DFT results

DFT-HSE06 run on triclinic C6H23N3NiO7S (space group P-1, #2) finished: calculated bandgap = 4.97 eV
DFT-HSE06 run on orthorhombic Cd2 La1 Si2 Sr1 (space group Pmma, #51) finished: calculated bandgap = 0.00 eV
DFT-PBEsol run on tetragonal Ag1 Cu5 Mo2 Ti2 (space group P4mm, #99) finished: calculated bandgap = 0.00 eV
GW (G0W0@r2SCAN) run on orthorhombic phosphorus(III) fluoride (space group Ama2, #40), pressure: 8 GPa finished: calculated bandgap = 9.56 eV
DFT-r2SCAN run on tetragonal Co3 Hf8 Ni1 (space group P4/mmm, #123), ε_biax = +0.75% in the (001) plane finished: calculated bandgap = 0.00 eV
SCAN+rVV10 run on orthorhombic Al5 Lu1 Ni2 (space group Immm, #71) finished: calculated bandgap = 0.00 eV
DFT-PBEsol run on tetragonal Co5 Fe1 Ga2 (space group I4/mmm, #139), uniaxial [100] strain of +2% finished: calculated bandgap = 0.00 eV
SCAN0 run on AlGaN2 (space group P3m1), +2.4% uniaxial strain along [11-20] finished: calculated bandgap = 4.61 eV
vdW-DF3-opt1 run on RuRh8 (space group I4/mmm), +2% biaxial strain in the (001) plane finished: calculated bandgap = 0.00 eV
HSE06+D3(BJ) run on trigonal Hf4 S5 Se5 Ti1 (space group P3m1, #156), (0001) plane strained biaxially by +2%, remaining dimensions unchanged finished: calculated bandgap = 0.94 eV
r2SCAN+rVV10 run on MgZn3S2Se2 (space group R3m) finished: calculated bandgap = 2.02 eV
HISS run on monoclinic As1 Mn8 P2 Sb5 (space group Cm, #8) finished: calculated bandgap = 0.00 eV
HSE06+D3 run on monoclinic C6 Cl2 F1 N3 O6 (space group C2, #5), pressure: 1.5 GPa finished: calculated bandgap = 3.66 eV
DFT-PBEsol run on MgHCl (space group P63/mmc), +2.25% biaxial strain in the (11-20) plane, other dimensions held finished: calculated bandgap = 2.77 eV
r2SCAN+rVV10 run on WRuCu (space group I4mm), on the lattice of NbRuCu finished: calculated bandgap = 0.00 eV
DFT-HSE06 run on RhCo3Ni2Ga6 (space group I4/mmm), +1.5% biaxial strain in the (110) plane finished: calculated bandgap = 0.00 eV